DFT results

compound	symmetry	case	method	remark	result
Nb3TiC2Ge2	P3m1, No. 156	-	HSE	-	density of states within about 0.4 eV of the Fermi energy 0.368 states/eV per atom
InBP2	P3m1, No. 156	Ga dopant on an In site (site 1 of 2), site fraction 1/8	WC	-	density of states within about 0.4 eV of the Fermi energy 0.127 states/eV per atom
Sr3CaPd2Ni2As8	Cm, No. 8	-	GGA-PBEsol	-	density of states within about 0.4 eV of the Fermi energy 0.374 states/eV per atom; mixing energy relative to Sr2PdNiAs4 and Ca2PdNiAs4 in the Amm2 structure 5.286 meV atom⁻¹
Hf2TiCu3Ga3	Amm2	-	OFR2	-	density of states within about 0.4 eV of the Fermi energy 0.425 states/eV per atom
Cu3AsSe4	P-43m, No. 215	Sb dopant on an As site, site fraction 1/8	GGA-PBEsol	-	density of states within about 0.4 eV of the Fermi energy 0.441 states/eV per atom
CuSbSnS4	Imma, No. 74	neutral H in an interstitial position, 28-atom supercell	rMS-RPBEl	-	density of states within about 0.4 eV of the Fermi energy 0.193 states/eV per atom
Y3Ag2Al7	C2/m	Sn substituting for Al (6-fold site), 1 in 21	r²SCAN	-	density of states within about 0.4 eV of the Fermi energy 0.315 states/eV per atom
Mg4La2PtCu	Amm2, No. 38	-	TM	-	density of states within about 0.4 eV of the Fermi energy 0.604 states/eV per atom
SrPuO4	R-3m, No. 166	-	GGA-PBEsol	doubtful	density of states within about 0.4 eV of the Fermi energy 0.634 states/eV per atom; spin polarisation in the vicinity of the Fermi level 99.99 %
TiAu2Sn	P4/mmm, No. 123	neutral Sn-site vacancy, 32-atom supercell	r²SCAN	-	density of states within about 0.4 eV of the Fermi energy 0.791 states/eV per atom
Cr3MnGa2	P4mm	Sn substituting for Ga (next to 6 Cr, 4 Ga and 4 Mn), 1 in 8	HSE	-	density of states within about 0.4 eV of the Fermi energy 0.490 states/eV per atom
VPt14Zn	P4/mmm, No. 123	Pd dopant on a Pt site (site 1 of 5), site fraction 1/28	r2SCAN+rVV10	-	density of states within about 0.4 eV of the Fermi energy 1.008 states/eV per atom
Ta2PtCoCu2Al2	P-4m2, No. 115	-	HSE	-	density of states within about 0.4 eV of the Fermi energy 0.250 states/eV per atom
La3Ru2Zn9	C2/m	Ca substituting for La (17-fold site), 1 in 6	BEEF-vdW	-	density of states within about 0.4 eV of the Fermi energy 0.647 states/eV per atom
La3SnSb2	Immm	neutral Sn vacancy, 30-atom cell	r²SCAN	-	density of states within about 0.4 eV of the Fermi energy 0.456 states/eV per atom
Mn2NiGe	P4/mmm, No. 123	neutral Mn-on-Ni antisite, 32-atom supercell	r²SCAN	-	density of states within about 0.4 eV of the Fermi energy 0.672 states/eV per atom; spin polarisation in the vicinity of the Fermi level -21.14 %; net μ_spin per cell 63.77 μB; maximum atom-resolved spin moment 3.716 μB
In6N2P3Sb	Pm, No. 6	Te dopant on a P site (site 2 of 3), site fraction 1/6	r²SCAN	-	density of states within about 0.4 eV of the Fermi energy 0.140 states/eV per atom
HfZrIr2Ni2	Pm, No. 6	-	r²SCAN	-	density of states within about 0.4 eV of the Fermi energy 0.701 states/eV per atom; mixing energy relative to HfIrNi and ZrIrNi in the Cmcm structure 0.755 meV atom⁻¹
RhPdCuAl	F-43m, No. 216	neutral Cu-on-Rh antisite, 32-atom supercell	N12	-	density of states within about 0.4 eV of the Fermi energy 0.265 states/eV per atom
WPd2Ag	P4/mmm, No. 123	-	r²SCAN	-	density of states within about 0.4 eV of the Fermi energy 0.519 states/eV per atom
LaRhPd2Al4	R-3m, No. 166	neutral La-site vacancy, 32-atom supercell	WC	-	density of states within about 0.4 eV of the Fermi energy 0.461 states/eV per atom
InBi4Te7	P-3m1, No. 164	-	optB88-vdW	-	density of states within about 0.4 eV of the Fermi energy 0.245 states/eV per atom
Pt4SSe4Te3	P1, No. 1	Sb dopant on a Pt site (next to 1 S, 1 Se and 4 Te), site fraction 1/8	rVV10	-	density of states within about 0.4 eV of the Fermi energy 0.327 states/eV per atom
Ag5Cu2	I4/mmm, No. 139	-	vdW-DF-cx	-	density of states within about 0.4 eV of the Fermi energy 0.274 states/eV per atom
MnPtPd2	P4/mmm	neutral Pt-on-Mn antisite, 32-atom cell	r²SCAN	-	density of states within about 0.4 eV of the Fermi energy 0.790 states/eV per atom; spin polarisation in the vicinity of the Fermi level -6.94 %; net μ_spin per cell 34.77 μB; maximum atom-resolved spin moment 4.106 μB
Sc3CuZn3Si2	P31m	In substituting for Si, 1 in 6	r²SCAN	-	density of states within about 0.4 eV of the Fermi energy 0.303 states/eV per atom
Ca4Ga2N	I41/amd	-	HSE	-	density of states within about 0.4 eV of the Fermi energy 0.278 states/eV per atom
Ti2NbAl9	Immm	neutral Ti vacancy, 36-atom cell	HSEsol	doubtful: the average over energy may be far from the value at the Fermi level itself, and can even change the other way	density of states within about 0.4 eV of the Fermi energy 0.272 states/eV per atom
B20 NiSi	P213	Sn substituting for Si, 25% Sn	GGA-PBEsol	-	density of states within about 0.4 eV of the Fermi energy 0.426 states/eV per atom
Fe8NiGa3	P1, No. 1	closely spaced impurity pair	HSE	-	density of states within about 0.4 eV of the Fermi energy 0.310 states/eV per atom; spin polarisation in the vicinity of the Fermi level -27.10 %; net μ_spin per cell 46.33 μB; maximum atom-resolved spin moment 3.098 μB
Zr6C3N2	C2/m, No. 12	neutral N-site vacancy, 33-atom supercell	HSE	-	density of states within about 0.4 eV of the Fermi energy 0.250 states/eV per atom
Zr3W3N4	C2, No. 5	-	r²SCAN	-	density of states within about 0.4 eV of the Fermi energy 0.432 states/eV per atom